First-principles data

Calculations on Li4IrO4 [Pmmm] (element: Ir) with PBEsol+U+V yield an average U value from linear response theory of 4.53 eV, an average metal–ligand intersite Hubbard V from linear response of 1.21 eV and a d character of the VBM (PBEsol+U+V) of 18 %.
With PBEsol+U+V, we obtain for KNaIrO4 [C2/c] (element: Ir) an average U value from linear response theory of 4.54 eV, an average metal–ligand intersite Hubbard V from linear response of 1.05 eV and a d character of the VBM (PBEsol+U+V) of 22 %.
With PBEsol+U+V, we obtain for VO [C2/m] (element: V) an average U value from linear response theory of 5.92 eV, an average metal–ligand intersite Hubbard V from linear response of 0.70 eV and a d character of the VBM (PBEsol+U+V) of 80 %.
With PBEsol+U+V, we obtain for kutnohorite CaMn(CO3)2 (element: Mn) an average U value from linear response theory of 6.96 eV, an average metal–ligand intersite Hubbard V from linear response of 1.06 eV and a d character of the VBM (PBEsol+U+V) of 16 %.
With PBEsol+U+V, we obtain for Mg2VO3 [Imm2] (element: V) an average U value from linear response theory of 5.94 eV, an average metal–ligand intersite Hubbard V from linear response of 0.82 eV and a d character of the VBM (PBEsol+U+V) of 76 %.
Calculations on TlBiFeO3Cl [P4/nmm] (element: Fe) with PBEsol+U+V yield an average U value from linear response theory of 6.16 eV, an average metal–ligand intersite Hubbard V from linear response of 1.06 eV and a d character of the VBM (PBEsol+U+V) of 6 %.
Calculations on Rb3Cr4F12 [R-3] (element: Cr) with PBEsol+U+V yield an average U value from linear response theory of 6.91 eV, an average metal–ligand intersite Hubbard V from linear response of 1.61 eV and a d character of the VBM (PBEsol+U+V) of 71 %.
With PBEsol+U+V, we obtain for Li5Fe3O8 [C2] (element: Fe) an average U value from linear response theory of 6.68 eV, an average metal–ligand intersite Hubbard V from linear response of 1.16 eV and a d character of the VBM (PBEsol+U+V) of 15 %.
With PBEsol+U+V, we obtain for MnO2 [I4/m] (element: Mn) an average U value from linear response theory of 7.69 eV, an average metal–ligand intersite Hubbard V from linear response of 1.37 eV and a d character of the VBM (PBEsol+U+V) of 6 %.
With PBEsol+U+V, we obtain for FeF3 [Im-3] (element: Fe) an average U value from linear response theory of 6.04 eV, an average metal–ligand intersite Hubbard V from linear response of 1.44 eV and a d character of the VBM (PBEsol+U+V) of 14 %.
Calculations on MoCl3 [P63/mcm] (element: Mo) with PBEsol+U+V yield an average U value from linear response theory of 3.66 eV, an average metal–ligand intersite Hubbard V from linear response of 0.41 eV and a d character of the VBM (PBEsol+U+V) of 50 %.
With PBEsol+U+V, we obtain for Fe2TiO6 [P312] (element: Fe) an average U value from linear response theory of 7.43 eV, an average metal–ligand intersite Hubbard V from linear response of 1.46 eV and a d character of the VBM (PBEsol+U+V) of 5 %.
With PBEsol+U+V, we obtain for RbFeScF6 [I-4m2] (element: Fe) an average U value from linear response theory of 6.92 eV, an average metal–ligand intersite Hubbard V from linear response of 1.20 eV and a d character of the VBM (PBEsol+U+V) of 81 %.
With PBEsol+U+V, we obtain for MnPO4 [P21/c] (element: Mn) an average U value from linear response theory of 7.49 eV, an average metal–ligand intersite Hubbard V from linear response of 1.16 eV and a d character of the VBM (PBEsol+U+V) of 8 %.
With PBEsol+U+V, we obtain for MnV5O6 [Pmmm] (element: V) an average U value from linear response theory of 5.93 eV, an average metal–ligand intersite Hubbard V from linear response of 0.70 eV and a d character of the VBM (PBEsol+U+V) of 76 %.
Calculations on Ca2MnCl6 [C2/m] (element: Mn) with PBEsol+U+V yield an average U value from linear response theory of 4.95 eV, an average metal–ligand intersite Hubbard V from linear response of 0.05 eV and a d character of the VBM (PBEsol+U+V) of 17 %.
With PBEsol+U+V, we obtain for Cs2MnFeCl6 [P-3m1] (element: Fe) an average U value from linear response theory of 5.34 eV, an average metal–ligand intersite Hubbard V from linear response of -0.05 eV and a d character of the VBM (PBEsol+U+V) of 21 %.
Calculations on ordered W0.5Mo0.5Cl3 [P312] (element: Mo) with PBEsol+U+V yield an average U value from linear response theory of 3.65 eV, an average metal–ligand intersite Hubbard V from linear response of 0.31 eV and a d character of the VBM (PBEsol+U+V) of 59 %.
Calculations on RbNaFe2O4 [P21] (element: Fe) with PBEsol+U+V yield an average U value from linear response theory of 6.37 eV, an average metal–ligand intersite Hubbard V from linear response of 1.56 eV and a d character of the VBM (PBEsol+U+V) of 14 %.